DFT results

SrZn2Al4 (Cmmm) by r²SCAN -> average QTAIM charge of Sr 1.33 e, average QTAIM charge of Zn -1.07 e, average QTAIM charge of Al 0.20 e
La2VIr3P4 (P-4m2) by r²SCAN -> ρλ product along the least favorable axis 71.9 ×10⁻¹⁶ Ω m²
Cs2AuICl6 (I4/mmm) by r2SCAN+rVV10 shifted to the HSE06 gap -> energy at which direct absorption first reaches 10 per micrometre 1.03 eV, maximum theoretical PV efficiency for a 0.5-micrometer-thick absorber (direct absorption only) 22.1 %
Cs2AgPdO4 (Amm2) by HSE06 -> computed energy gap 1.55 eV
SrEu2I6 (P-31m) by r2SCAN+rVV10 -> formation enthalpy -1.85 eV atom⁻¹
FeCo5 (Cmmm) by r²SCAN -> formation enthalpy -0.07 eV atom⁻¹
C8H18Cl2N6O4Pt (P-1) by r2SCAN+rVV10 -> shortest H–Cl bond length 2.21 angstrom
K4SnSb2F14 (P-1) by r²SCAN -> shear modulus of elasticity 13.1 GPa, tensile modulus 33.9 GPa, ν 0.30, ρ_calc 3.82 g/cm3, bulk modulus of elasticity 27.3 GPa, universal anisotropy 0.43